Simulation summary

[r2SCAN meta-GGA] amorphous indium-gallium oxide (3:1 In:Ga), O atom (bonded to 3 In and 1 Ga; 3.85 Å from the defect) at interstitial H (charge -1; as H on metal; nearest metals Ga at 1.5 Å, Ga at 3.0 Å, In at 3.0 Å, Ga at 3.1 Å and Ga at 3.2 Å) (remark: such values missed their lab check; a learned potential made the glass; usually not the lowest form at this charge): quadrupole coupling C_Q of ¹⁷O = -2.02 MHz, field-gradient asymmetry η = 0.45
[r2SCAN meta-GGA] amorphous In-Ga-Zn oxide (In:Ga:Zn = 1:3:2), O atom (bonded to 1 In and 2 Ga at 1.83 to 2.25 Å), defect-free, quenched sample 3 (remark: such values missed their lab check; a learned potential made the glass): quadrupole coupling C_Q of ¹⁷O = -4.11 MHz, field-gradient asymmetry η = 0.64
[r2SCAN meta-GGA] reduced-density amorphous InGaZnO4 (ρ = 5.53 g cm⁻³), O atom (bonded to 2 In, 1 Ga and 1 Zn; 3.48 Å from the defect) at an O vacancy holding one H (charge +1; as H on metal; the missing O was bonded to 3 In and 1 Ga; nearest metals Ga at 1.9 Å, In at 2.3 Å, In at 2.4 Å, In at 2.5 Å and In at 3.0 Å) (remark: such values missed their lab check; a learned potential made the glass): quadrupole coupling C_Q of ¹⁷O = 2.73 MHz, field-gradient asymmetry η = 0.53
[r2SCAN meta-GGA] amorphous oxide with a metal composition of In:Ga:Zn = 1:2:1, O atom (bonded to 2 In and 1 Zn; 2.93 Å from the defect) at an O vacancy holding one H (charge +1; as H on metal; the missing O was bonded to 1 Ga and 3 Zn; nearest metals Zn at 1.7 Å, Zn at 1.9 Å, Zn at 2.1 Å, Ga at 2.7 Å and In at 3.5 Å) (remark: such values missed their lab check; a learned potential made the glass): quadrupole coupling C_Q of ¹⁷O = 5.78 MHz, field-gradient asymmetry η = 0.24
[r2SCAN with semicore states] amorphous In-Ga-Zn oxide (In:Ga:Zn = 10:1:1), O atom (bonded to 4 In at 2.12 to 2.38 Å), defect-free, quenched sample 1 (remark: such values missed their lab check; a learned potential made the glass): quadrupole coupling C_Q of ¹⁷O = 3.54 MHz
[LAK on r2SCAN geometries] amorphous oxide with a metal composition of In:Ga:Zn = 5:1:3, O atom (bonded to 4 In; 3.46 Å from the defect) at an O vacancy (charge 0; the missing O was bonded to 2 In, 1 Ga and 1 Zn; nearest metals Ga at 1.8 Å, In at 2.1 Å, In at 2.1 Å, Zn at 2.5 Å and Ga at 3.5 Å) (remark: such values missed their lab check; a learned potential made the glass): quadrupole coupling C_Q of ¹⁷O = -2.17 MHz
[HSE06 on r2SCAN geometries] amorphous oxide with a metal composition of In:Ga:Zn = 4:1:1, O atom (bonded to 4 In; to 3 In without the defect; 3.09 Å from the defect) at interstitial H (charge +1; as a hydroxyl; nearest metals In at 2.6 Å, In at 2.6 Å, In at 2.7 Å, In at 3.2 Å and In at 3.5 Å) (remark: such values missed their lab check; a learned potential made the glass; the structure isn't a minimum in HSE06): quadrupole coupling C_Q of ¹⁷O = 3.19 MHz
[r2SCAN meta-GGA] amorphous oxide with a metal composition of In:Ga:Zn = 2:1:1, O atom (bonded to 3 In; 2.71 Å from the defect) at an O vacancy holding one H (charge -1; as H on metal; the missing O was bonded to 2 In and 2 Zn; nearest metals Zn at 1.5 Å, Zn at 2.1 Å, In at 2.5 Å, In at 2.5 Å and In at 2.9 Å) (remark: such values missed their lab check; a learned potential made the glass; it may ionize in a larger cell; metals trap two of the electrons, and in HSE06 such forms are almost never as stable as charge +1; includes a lasting rearrangement of the glass): quadrupole coupling C_Q of ¹⁷O = 5.14 MHz, field-gradient asymmetry η = 0.70
[LAK on r2SCAN geometries] amorphous oxide with a metal composition of In:Ga:Zn = 4:2:3, O atom (bonded to 3 In and 1 Zn at 2.05 to 2.38 Å), pristine structure from quench run 4 (remark: such values missed their lab check; a learned potential made the glass): quadrupole coupling C_Q of ¹⁷O = 2.15 MHz
[LAK on r2SCAN geometries] amorphous indium-gallium oxide (1:1 In:Ga), O atom (bonded to 3 In and 1 Ga; to 2 In and 1 Ga without the defect; 3.04 Å from the defect) at an O vacancy holding one H (charge +1; as H on metal; the missing O was bonded to 4 In; nearest metals In at 2.2 Å, In at 2.3 Å, In at 2.4 Å, In at 2.5 Å and In at 3.7 Å) (remark: such values missed their lab check; a learned potential made the glass): quadrupole coupling C_Q of ¹⁷O = -2.89 MHz
[LAK on r2SCAN geometries] amorphous oxide with a metal composition of In:Ga:Zn = 2:2:1, O atom (bonded to 3 Ga at 1.85 to 2.05 Å), pristine structure from quench run 3 (remark: such values missed their lab check; a learned potential made the glass): quadrupole coupling C_Q of ¹⁷O = 5.09 MHz
[HSE06 on r2SCAN geometries] amorphous oxide with a metal composition of In:Ga:Zn = 2:1:2, O atom (bonded to 3 In; 3.83 Å from the defect) at interstitial H (charge -1; as a hydroxyl; nearest metals Zn at 2.4 Å, Ga at 2.5 Å, Ga at 2.6 Å, In at 2.8 Å and Ga at 2.8 Å) (remark: such values missed their lab check; a learned potential made the glass; the structure isn't a minimum in HSE06; it may ionize in a larger cell; metals trap two of the electrons, and in HSE06 such forms are almost never as stable as charge +1; includes a lasting rearrangement of the glass): quadrupole coupling C_Q of ¹⁷O = 4.55 MHz